Simulation summary

formula	system	theory	remark	result
clean W(110)	reaction F* + BF2* → BF3 (ligand's removal by a reducing agent's fragment; following BF3 → BF2* + F*; the grafted B is bonded to two W of the surface), surface cell area 1.13 nm²	r²SCAN+rVV10	not checked against measurements	activation energy E_a 0.28 eV; reverse barrier from the adsorbed products 0.39 eV
amorphous SiO2 with 4.1 OH per nm²	reaction AlMe3 → AlC2H6* + CH3* (AlMe3 = trimethylaluminium), 1.45 nm² cell	r²SCAN+rVV10	this method missed its lab check on barriers; one patch of a glass that a learned potential made; the slab has a lower form	activation barrier relative to the adsorbed state 2.69 eV; transition-state energy relative to the separated reactants 1.54 eV
hydroxylated (0001) surface of α-Al2O3 with a bridging OH density of 15.3 nm⁻²	reaction O-SiMe3* + H2O → O-H* + SiMe3(OH) (inhibitor's displacement; following O-H* + SiMe3(NMe2) → O-SiMe3* + HNMe2; the grafted Si is bonded to one O of the surface), surface cell area 1.37 nm²	r²SCAN+rVV10	not checked against measurements; other bonds change too; the saddle covers only part of the step	E_a from the adsorbed state 2.04 eV; transition-state energy relative to the separated reactants 1.36 eV; reverse barrier from the adsorbed products 2.11 eV
amorphous InGaZnO4 with 6.9 OH per nm²	reaction O-H* + O-ZrCl3* → (O)2ZrCl2* + HCl (later ligand exchange; following O-H* + ZrCl4 → O-ZrCl3* + HCl; the grafted Zr is bonded to one O and one OH of the surface), 1.16 nm² cell	r²SCAN+rVV10	this method missed its lab check on barriers; a higher saddle may lie on the way; a lower path may exist; no saddle was found; one patch of a glass that a learned potential made	activation energy E_a 1.53 eV
m-HfO2(-111) (clean)	reaction MoF6 → MoF5* + F* (dissociative adsorption), surface cell area 1.31 nm²	ωB97M-V//r²SCAN+rVV10	r2SCAN+rVV10 missed its lab check on barriers; a higher saddle may lie on the way; a lower path may exist; the saddle covers only a later part of the step	activation energy from the start of the reaction path 0.71 eV; transition-state energy relative to the separated reactants -3.70 eV; overall reaction barrier, maximum energy rise from any state to a subsequent state 0.71 eV
4H-SiC(0001) that is otherwise covered with H	reaction C2H5* → H* + C2H4(g) (β-hydride elimination; the group's β H atom goes to the Si atom that bore the alkyl) at two neighbouring top atoms (Si-C2H5 and Si-H), surface cell area 0.98 nm²	r²SCAN+rVV10	not checked against measurements	activation energy E_a 3.76 eV; reverse barrier from the adsorbed products 2.44 eV
otherwise clean Si(001)-2×1	reaction PH2* → PH* + H* (decomposition of an adsorbed fragment; the group's H moves to a surface Si atom that is three or more bonds from its site, and its P atom bonds to a surface Si atom that is bonded to its site) at neighbouring atoms of two dimers in one row (Si-PH2 and Si-H), 2.36 nm² cell	rev-vdW-DF2//r²SCAN+rVV10	r2SCAN+rVV10 missed its lab check on barriers; a state with two lone dangling bonds may have a lower, spin-polarized form; the reference surface isn't in its lowest form	activation energy E_a 0.60 eV; ΔE‡_rev 1.75 eV
pristine TiN(100)	reaction RuCp2 → C10H9Ru* + H* (by C-H scission, on the surface's metal atoms; RuCp2 = bis(cyclopentadienyl)ruthenium) at a full inhibitor layer of butanal (bound by butanal → C4H7O* + ½ H2; 5.6 per nm²), 1.78 nm² surface unit cell	rev-vdW-DF2//r²SCAN+rVV10	not checked against measurements; from a constrained structure, not a true saddle; its electronic state is in doubt	activation barrier relative to the adsorbed state 5.78 eV
otherwise H-saturated Ge(110)	reaction SiH2CH3* → SiH* + CH4(g) (elimination from an adsorbed fragment; the group's CH3 leaves with one of its own H atoms) at two bonded surface atoms (Ge-SiH2CH3 and Ge-H), surface cell area 1.36 nm²	HSE06-D3(BJ)//r²SCAN+rVV10	not checked against measurements	activation energy from the start of the reaction path 2.81 eV; reverse barrier from the adsorbed products 1.15 eV
amorphous Si3N4 with 4.3 NH2 and 4.3 NH per 100 Å² of surface	reaction C4H7O2* + H* → nPrCOOH at a full inhibitor layer of butanoic acid (bound by nPrCOOH + NH2* → C4H7O2* + NH3; 4.3 per nm²), 1.16 nm² surface unit cell	optB88-vdW//r²SCAN+rVV10	r2SCAN+rVV10 missed its lab check on layers' densities and losses; a higher saddle may lie on the way; its edge-sharing tetrahedra may be unusually reactive; one patch of a glass that a learned potential made; the slab has a lower form	reaction barrier 2.67 eV
clean Mo(110)	reaction SiMe(NMe2)3 → SiMe(NMe2)2* + NMe2* (SiMe(NMe2)3 = tris(dimethylamino)(methyl)silane), 1.12 nm² surface unit cell	optB88-vdW//r²SCAN+rVV10	r2SCAN+rVV10 missed its lab check on barriers; the saddle may be that of another motion	activation barrier relative to the adsorbed state 0.08 eV; transition-state energy relative to the separated reactants -1.38 eV; largest barrier from a minimum on the path itself 0.43 eV
H/Si0.5Ge0.5(100)-(2×1) (two H per dimer, one on each atom)	reaction Ge-H* + Ge2H6 → Ge-GeH2(GeH3)* + H2, 1.22 nm² surface unit cell	optB88-vdW//r²SCAN+rVV10	r2SCAN+rVV10 missed its lab check on barriers; a lower path may exist; one random arrangement of the alloy	activation barrier relative to the adsorbed state 1.76 eV; transition-state energy relative to the separated reactants 1.30 eV
bare Ru(0001)	reaction triazole → C2H2N3* + H* (by N-H scission; triazole = 1,2,4-triazole), 1.01 nm² cell	r²SCAN+rVV10	this method missed its lab check on barriers	activation barrier relative to the adsorbed state 0.65 eV; transition-state energy relative to the separated reactants -0.97 eV
a-Ta2O5 with 4.7 OH/nm²	reaction O-H* + AlMe2(OiPr) → O-AlMe(OiPr)* + CH4 (first ligand exchange), surface cell area 1.27 nm²	ωB97M-V//r²SCAN+rVV10	r2SCAN+rVV10 missed its lab check on barriers; one patch of a glass that a learned potential made; the saddle covers only part of the step	E_a from the adsorbed state 0.93 eV; transition-state energy relative to the separated reactants -1.68 eV; reverse barrier from the adsorbed products 2.00 eV
a-Si2N2O with NH2, OH and NH surface densities of 1.7, 3.4 and 3.4 nm⁻²	reaction O-H* + B2H6 → O-BH2* + BH3* + H2 (with further changes of bonds), 1.18 nm² surface unit cell	HSE06-D3(BJ)//r²SCAN+rVV10	r2SCAN+rVV10 missed its lab check on barriers; a lower path may exist; its edge-sharing tetrahedra may be unusually reactive; one patch of a glass that a learned potential made; other bonds change too; the slab has a lower form	activation barrier relative to the adsorbed state 0.86 eV; transition-state energy relative to the separated reactants 0.45 eV
amorphous WO3 with 4.1 OH per nm² (a model of tungsten's native oxide)	reaction RuCpEt(CO)2 → Ru(C5H5)(CO)2* + Et* (RuCpEt(CO)2 = dicarbonyl(cyclopentadienyl)(ethyl)ruthenium), 1.46 nm² cell	rev-vdW-DF2//r²SCAN+rVV10	r2SCAN+rVV10 missed its lab check on barriers; from a constrained structure, not a true saddle; one patch of a glass that a learned potential made	activation barrier relative to the adsorbed state 0.86 eV; transition-state energy relative to the separated reactants 0.20 eV
a-SiOC (9 at.% C, H-free, Si42C10O64 supercell)	reaction Si-C + H2O → Si-OH + H-C of one molecule with one Si-C bond, at one 1.98 Å bond picked for a low product, with the attacked Si bonded to 3 O and 1 C, and the leaving C to 4 Si at angles of 108°, 108° and 120° to the bond	r²SCAN+rVV10	barely checked against measurements; the glass is a bond-switching model; other bonds change too; probably about 0.2 eV too low, to judge by coupled cluster on molecules; the highest of 3 saddles; includes the molecule's move from another atom, where it may react more easily; a higher saddle may lie on the way	E_act with respect to the molecule's most favorable state next to the bond 1.30 eV